Simulation summary

MS1 gives ScB3N4 in Amm2, #38 a calculated lowest direct band-gap energy E_dir of 2.680 eV.